Al(CH3CH(CH2)CH3)2(acac) adsorbed on Al/Co-terminated CoAl(110), acac: acetylacetonate
functional: rev-vdW-DF2
minimum bond length from adsorbed-species hydrogen to surface cobalt: 1.75 Å
minimum bond length from adsorbed-species carbon to surface cobalt: 2.01 Å
minimum bond length from adsorbed-species oxygen to surface aluminum: 1.91 Å
minimum bond length from adsorbed-species carbon to surface aluminum: 2.49 Å
max. Al-C bond length (adsorbate): 1.99 Å
length of the longest C-C bond within the adsorbed species: 1.54 Å

Si4O5N2/Si(001), mean line of the regular Si atoms inside the amorphous Si4O5N2 in a stack
functional: r2SCAN ΔSCF on HSE06 geometries
remark: one small model of the interface; includes this model's interface dipole
EB(Si 2p) relative to E_VBM(Si), calibrated to one measured peak: 103.06 eV

2H-WSe2 (P63/mmc) with a substitutional Ta_W density of 3.2×10²⁰ cm⁻³ (2% of the W sublattice), bulk layered crystal, periodic array of neutral dopants, at the undoped r2SCAN+rVV10 lattice
functional: r2SCAN on r2SCAN+rVV10 geometries
remark: not checked against measurements
Δ(EV − EF) due to SOC for the undoped host with rigid bands at the same hole concentration p: -0.033 eV

gaseous Os3(CO)12 in the saturated vapor over solid Os3(CO)12, molecular crystal, space group P21/c, 4 formula units per primitive cell
functional: PBE0-D4//rev-vdW-DF2
remark: the same calculation in rev-vdW-DF2 missed its lab check on differences between like compounds; melting and decomposition are ignored; this method overstates metal-organics' vapor pressures, on average over tenfold
mol. frac. at temp. where VP is 1 Torr: 1

Si0.5Ge0.5(100), with OH on each dimer's Si and H on its Ge, on alternate sides of the row, etch step (*Ge)(*GeH)(*Si)Si(OH) + H2O(g) + H2O(g) → (*Ge)(*Si)Si(OH)2 + *GeH2 + H2O(g) (H2O breaking the Si-Ge dimer bond, with a second H2O as the proton's relay), at the Si that starts bonded to O at 1.66, Si at 2.36, Ge at 2.40 and Ge at 2.46 Å, whose 2.46 Å bond breaks, 1.22 nm² cell
functional: r2SCAN+rVV10
remark: one random arrangement of the alloy
dipole change Δμ per cell along the outward surface normal (TS minus starting surface): 0.28 e Å
transition-state Hirshfeld charge of the reacting silicon atom: 0.28 e
transition-state Hirshfeld charge of the reacting germanium atom: -0.08 e
change in perpendicular dipole moment per cell from the starting surface to the end of the step (positive towards the vacuum, any evolved gas removed): -0.05 e Å

surface step CCCCC* ⟶ CCCC* + C* on the silicon-terminated (112) facet of tetragonal MoSi2
functional: r2SCAN+rVV10//rev-vdW-DF2
remark: not checked against measurements; the surface itself rearranges
reaction energy with each species adsorbed separately: 0.96 eV

pyridine adsorbed on hydroxylated monoclinic ZrO2(-111), with 4.5 bridging OH per nm², coverage 0.75 per nm², intact
functional: rev-vdW-DF2//r2SCAN+rVV10
remark: not checked against measurements
Ead (negative values indicate attraction to the surface): -1.05 eV

wurtzite GaN with 12.5% Zn and 12.5% Zr on the cation sublattice, stress-free, one quasi-random Ga36Zn6Zr6N48 cell, single domain
functional: HSE06 hybrid DFT
remark: the same calculation in r2SCAN+rVV10 missed its lab check
piezoelectric tensor component d33: 8.2 pm/V
piezoelectric tensor component d31: -3.3 pm/V
piezoelectric tensor component d15: -3.1 pm/V
d33,f (clamped film, along c): 5.61 pm/V

rhombohedral IGZO [R3m], Zn-site Al (Al_{Zn}), ordered model, charge +1, no free-carrier scattering, 1e20 defects/cm³
functional: HSE06 (partly with r2SCAN force constants) + T-matrix and Boltzmann transport
remark: the same calculation in r2SCAN missed its lab check on dopants that give free carriers; the defect's scattering is probably a little low; the real, disordered material conducts heat much less well
mean defect scattering rate of 0.5 THz phonons: 0.0080 ns⁻¹
mean defect scattering rate of 1 THz phonons: 0.13 ns⁻¹
mean defect scattering rate of 1.5 THz phonons: 0.77 ns⁻¹
mean defect scattering rate of 2 THz phonons: 3.1 ns⁻¹
mean defect scattering rate of 3 THz phonons: 21 ns⁻¹
mean defect scattering rate of 4 THz phonons: 37 ns⁻¹

ionizing collision of an electron with a free IrO2(OH)2 molecule producing IrO(OH)2 + O⁺ + 2e
functional: PBE0-D3(BJ)//ωB97X-D3(BJ)
remark: not checked against measurements
Eth (thermochemical, 0 K): 16.97 eV

B at the Mo/TiN coincidence phase boundary, (110) plane of Mo against the N-terminated (111) plane of TiN, one solute atom per 0.98 nm², matched at 14:13 surface cells, rotated by 0.8°, TiN strained by 0.2% and -2.7%
functional: r2SCAN meta-GGA
remark: not checked against measurements; an idealized interface, with no sites tried inside the TiN; the fracture surfaces are metastable
EFS^seg, bulk Mo interstitial site to Mo fracture surface (negative if bound): -2.79 eV

the reaction SiCl2I* → SiCl2* + I* on Si-terminated C49-TiSi2(021) (axes a < c < b)
functional: r2SCAN+rVV10//rev-vdW-DF2
remark: not checked against measurements; the surface itself rearranges; a bond is so stretched that an adsorbate may be little more than its pieces
reaction energy with each species adsorbed separately: -0.84 eV

amorphous TiO2 surface bearing 4.1 OH groups per nm², H2 adsorbed on a full inhibitor layer of trimethoxy(propyl)silane (bound by Si(nPr)(OMe)3 + H* → SiC5H13O2* + CH4O; 2.0 per nm²), 1.46 nm² cell, gas at 10 Pa
functional: transition-state theory on optB88-vdW//r2SCAN+rVV10
remark: r2SCAN+rVV10 missed its lab check on layers' densities and losses; one patch of a glass that a learned potential made
log10 of the equilibrium fractional coverage by the intact molecule at 250 °C, ignoring reactions: -8.9

shorted MIM capacitor with a wurtzite ZnO(0001) dielectric and Au(111) electrodes, 8 cation planes thick, fcc Au strained to fit the film, abrupt single-domain model, planes counted from the interface that the polarization points away from
functional: r2SCAN+rVV10
remark: not checked against measurements; an electrode reconstructed
PDOS of cation plane 1 at the Fermi level: 0.0082 per eV per cation
PDOS of cation plane 2 at the Fermi level: 0.00086 per eV per cation
PDOS of cation plane 3 at the Fermi level: 8.1e-05 per eV per cation
PDOS of cation plane 4 at the Fermi level: 1.1e-05 per eV per cation
PDOS of cation plane 5 at the Fermi level: 3.2e-05 per eV per cation
PDOS of cation plane 6 at the Fermi level: 0.00026 per eV per cation

dipolar dissociation (DD) channel e⁻ + ReO2Cl3 → Cl⁻ + [ReO2Cl2]⁺ + e⁻ (gas phase)
functional: r2SCAN-D4//ωB97X-D3(BJ)
remark: not checked against measurements
Eth (thermochemical, 0 K): 7.25 eV

cubic aluminium [Fm-3m], hydrogen atoms inserted at random interstitial positions, 5.8 per 100 lattice sites
functional: r2SCAN on PBEsol geometries
approximate Al share of the projected DOS at the Fermi level: 99 %
approximate H share of the projected DOS at the Fermi level: 1 %

the gas-phase dissociative electron attachment e⁻ + LaOCl → LaCl + O⁻
functional: CCSD(T)//ωB97X-D3(BJ)
remark: not checked against measurements; a ground state's spin is unsure
Eth (thermochemical, 0 K): 6.32 eV

wurtzite gallium mononitride [P63mc], O–vacancy complex (O_{N}–V_{Ga}), charge -1, spin 1/2, about C1 symmetry
functional: PBEsol on HSE06 geometries
total gallium spin population: 0.01 electrons
total nitrogen spin population: 0.99 electrons
total oxygen spin population: 0.00 electrons

the gas-phase ion-pair formation e⁻ + Sn(SiH3)3 → Sn(SiH3)2⁺ (rearranged) + SiH3⁻ + e⁻
functional: PBE0-D3(BJ)//ωB97X-D3(BJ)
remark: not checked against measurements
Eth (thermochemical, 0 K): 8.00 eV

surface-hydroxylated m-HfO2(-111) (2.3 OH_t and 2.3 OH_br per nm²), C atom (bonded to H and 2 C; one of 3 alike) of intact adsorbed pyridine, coverage 0.76 per nm²
functional: r2SCAN+rVV10
C-H bond distance: 1.08 Å
d_min(C–C): 1.38 Å
C-C bond length (max): 1.39 Å
height relative to the topmost heavy atom of the surface before adsorption: 2.7 Å

bare Ru(0001) surface, Cl atom (bonded to 3 Ru of the surface) of the adsorbed product of the step HfCl4 → HfCl3* + Cl*, coverage 0.99 per nm²
functional: r2SCAN+rVV10
remark: the product may have lower forms
bond length between adsorbate Cl and surface Ru: 2.47 Å
height relative to the topmost heavy atom of the surface before adsorption: 1.9 Å

cubic metallic rhodium [Fm-3m], interstitial oxygen at a coherent (111) twin boundary
functional: r2SCAN meta-GGA
remark: not checked against measurements
defect–fault interaction energy at the energetically preferred fault site, negative if attractive: -0.001 eV

α-gallia [R-3c], Ga-site Zn (Zn_{Ga}), charge -1, no free-carrier scattering, 1e20 defects/cm³, averaged over directions
functional: PBEsol (partly with r2SCAN force constants) + T-matrix and Boltzmann transport
remark: the same calculation in r2SCAN missed its lab check on dopants that give free carriers; the defect's scattering is probably a little low
lattice thermal conductivity κL at room temperature including only the force-constant perturbation of the defect: 14.8 W/m·K

CCHCC(a) → CHC(a) + C2(a) on the molybdenum (110) surface
functional: harmonic transition-state theory on optB88-vdW//rev-vdW-DF2
remark: the same calculation in rev-vdW-DF2 missed its lab check on barriers
base-10 logarithm of the forward reaction rate constant in s⁻¹ at 200 °C: 9.6
base-10 logarithm of the forward reaction rate constant in s⁻¹ at 300 °C: 10.1
base-10 logarithm of the forward reaction rate constant in s⁻¹ at 400 °C: 10.6
log10 of the site-normalized backward rate constant in s⁻¹ at unit coverages, 300 °C: 1.0